Computed values

| Crystal | Case | Theory | Remark | Result |
|---|---|---|---|---|
| AlN(10-10) surface with every top-layer Al capped by one NH2 and every top-layer N capped by one H | reaction N-AlCl2* + N2H4 → N-AlCl(NHNH2)* + HCl (co-reactant's ligand exchange; following N-H* + AlCl3 → N-AlCl2* + HCl; the grafted Al is bonded to one N and two NH2 of the surface), 0.93 nm² surface cell | transition-state theory on ωB97M-V//r²SCAN+rVV10 | r2SCAN+rVV10 missed its lab check on barriers; a higher saddle may lie on the way; the products lie above the transition state | log10 of the reaction rate per free site in s⁻¹ from the gas at 1 Torr and 100 °C -4.1; log10 of the reaction rate per free site in s⁻¹ from the gas at 1 Torr and 200 °C -3.1; log10 of the reaction rate per free site in s⁻¹ from the gas at 1 Torr and 300 °C -2.4; log10 of the reaction rate per free site in s⁻¹ from the gas at 1 Torr and 400 °C -1.9; log10 k_ads→TS (k in s⁻¹) at 100 °C -0.9; log10 k_ads→TS (k in s⁻¹) at 200 °C 1.7 |
| the gas-phase reaction TaCl5 + NH3 → TaCl4(NH2) + HCl | - | r²SCAN-D4//PBE0-D3(BJ) | not checked against measurements | molar enthalpy of reaction, Δ_rH_m, at 298 K 19.6 kJ mol⁻¹ |
| a-InGaZnO (In:Ga:Zn = 5:1:6) | O atom (bonded to 2 In, 1 Ga and 1 Zn; 3.06 Å from the defect) at an O vacancy holding one H (charge +1; as H on metal; the missing O was bonded to 3 In; nearest metals In at 2.1 Å, In at 2.3 Å, In at 2.6 Å, In at 2.9 Å and In at 3.3 Å) | r2SCAN | not checked against measurements; a learned potential made the glass; without the cell's charged background, about 0.2 eV higher per unit of positive charge; with the core hole its sign may differ | initial-state O 1s binding energy relative to the average for oxygen in the defect-free film 0.48 eV; O 1s BE shift (initial state only, same atom, defective minus pristine) 0.11 eV |
| otherwise clean Al0.5Ga0.5As(110) | reaction CH3* + H* → CH4(g) (recombinative desorption) at two bonded surface atoms (Ga-CH3 and As-H), 1.36 nm² cell | ωB97M-V//r²SCAN+rVV10 | not checked against measurements; one random arrangement of the alloy | ΔE to the non-interacting products (reaction energy) -0.10 eV; reaction energy, final state = products on the surface before desorption -0.32 eV; energy required to desorb the gaseous product 0.22 eV |
| reaction CH* → C* + H* on Si-terminated TiSi(210) (axes b < c < a) | - | optB88-vdW//rev-vdW-DF2 | the same calculation in rev-vdW-DF2 missed its lab check | forward barrier Ea,fwd, referenced to the adsorbed reactant 1.51 eV |
| interstitial Ca atom in organosilicate glass (SiCOH) with 25% CH2 bridges | averaged over cells with only the lowest-energy site of each counted | r²SCAN+rVV10 on r²SCAN geometries | not checked against measurements; the glass is a bond-switching model | trap level Et − Ev (2+/0) 3.07 eV |
| NH2/NH-terminated amorphous Si3N4 (4.3 NH2/nm², 4.3 NH/nm²) | reaction C5H7O2* + H2 → Hacac + H* at a full inhibitor layer of acetylacetone (enol) (bound by Hacac + NH2* → C5H7O2* + NH3; 3.4 per nm²), 1.16 nm² supercell | r²SCAN+rVV10 | one patch of a glass that a learned potential made; the slab has a lower form | dTS(H–O) of the bond formed in the reaction 1.26 angstrom; dTS(H–Si) of the bond formed in the reaction 1.75 angstrom; H-H separation in the transition state, bond broken in the reaction 0.97 angstrom; dTS(O–Si) of the bond cleaved in the reaction 1.77 angstrom; lower bound on the magnitude of the imaginary vibrational frequency at the transition state 815 cm⁻¹; zero-point vibrational energy (ZPVE) correction to the transition-state energy vs separated reactants 0.11 eV |
| uncovered (111) face of iridium | C atom (in C10H8Ru; bonded to H, 2 C and Ru; C-C 1.42 to 1.45 Å, C-Ru 2.21 Å; one of 4 alike) of reacted RuCp2 (split into C10H8Ru (on Ir) and 2 × H (on Ir)), surface coverage 0.98 nm⁻² | PBEsol ΔSCF on r²SCAN+rVV10 geometries | its lab check passed, but had no case like this; other products may be lower | Fermi-referenced C 1s XPS binding energy calibrated to a single measured peak 284.48 eV |
| MoOF4 on Mo(111) | - | detailed balance with unit sticking on optB88-vdW//rev-vdW-DF2 | the same calculation in rev-vdW-DF2 missed its lab check on binding energies; some starts fell apart, so it may be short-lived | common logarithm of the desorption rate coefficient k_des in s⁻¹ at 200 °C -31.9; common logarithm of the desorption rate coefficient k_des in s⁻¹ at 300 °C -23.2; common logarithm of the desorption rate coefficient k_des in s⁻¹ at 400 °C -17.2 |
| hydroxylated (101) surface of α-cristobalite SiO2, 4.9 OH nm⁻², all single silanols | reaction O-Hf(NEtMe)3* + O3 → O-Hf(NEtMe)2(NMeCHMe-OOOH)* (oxidant's insertion; following O-H* + Hf(NEtMe)4 → O-Hf(NEtMe)3* + HNEtMe; the grafted Hf is bonded to one O and one OH of the surface), 1.63 nm² surface cell | RPBE//r²SCAN+rVV10 | not checked against measurements | E_rxn (product vs. separated reactants) -1.44 eV |
| the reaction CH3CH2CH* → CH3CH2C* + H* on Ru(0001) | - | harmonic transition-state theory on rev-vdW-DF2 | this method missed its lab check on barriers | decadic logarithm of the forward rate coefficient in s⁻¹ at 200 °C 13.0; decadic logarithm of the forward rate coefficient in s⁻¹ at 300 °C 13.1; decadic logarithm of the forward rate coefficient in s⁻¹ at 400 °C 13.1; lg(k_rev/s⁻¹) at 300 °C, site-normalised, unit coverages 6.4 |
| decomposition of adsorbed PF to adsorbed atomic F and P on silicon-terminated IrSi(011) (b < a < c axis convention) | - | optB88-vdW//rev-vdW-DF2 | the same calculation in rev-vdW-DF2 missed its lab check | forward barrier Ea,fwd, referenced to the adsorbed reactant 0.13 eV |